surface reaction CH2C(O)CC(CH)O_ads → CH2C(O)CCO_ads + CH_ads on Ir(211) with an O precoverage of 3.7 × 10¹⁴ atoms/cm², surface cell area 1.09 nm² by r²SCAN+rVV10//rev-vdW-DF2 (remark: the same calculation in rev-vdW-DF2 missed its lab check on clean surfaces' barriers) -> forward activation barrier from the adsorbed reactant 1.60 eV, activation barrier for the back reaction starting from separately adsorbed products 1.45 eV, ΔΔE_TS (covered − clean, each vs. gas phase) 1.39 eV
the reaction H2O* → OH* + H* on Rh(111) precovered with 1.9 (EtCp) per nm², 1.57 nm² cell by rev-vdW-DF2 (remark: this method missed its lab check on clean surfaces' barriers) -> forward activation barrier from the adsorbed reactant 0.75 eV, activation barrier for the back reaction starting from separately adsorbed products 0.82 eV, transition-state level on the energy profile, with the gas-phase reactant as zero 0.30 eV
reaction AlH3(N(CH3)3)* → AlH3* + N(CH3)3* on Al-terminated RuAl(100) precovered with 13.0 F per nm², surface cell area 1.07 nm² by r²SCAN+rVV10//rev-vdW-DF2 (remark: the same calculation in rev-vdW-DF2 missed its lab check on clean surfaces' barriers; the layer rearranges into a higher form than its reference, and a lower one may exist; an adsorbed state may be short-lived; the surface itself rearranges; only an estimate, as no saddle converged) -> forward activation barrier from the adsorbed reactant 1.43 eV
the reaction Ru(acac)2(CO)2* → Ru(acac)(CO)2* + acac* on Ru(10-15) precovered with 5.9 O per nm², 1.69 nm² cell, acac: acetylacetonate by r²SCAN+rVV10//rev-vdW-DF2 (remark: the same calculation in rev-vdW-DF2 missed its lab check on clean surfaces' barriers; the layer rearranges into a higher form than its reference, and a lower one may exist; the search may have missed a lower arrangement of the layer; DFT didn't follow the whole path) -> forward activation barrier from the adsorbed reactant 1.37 eV, transition-state level on the energy profile, with the gas-phase reactant as zero -1.23 eV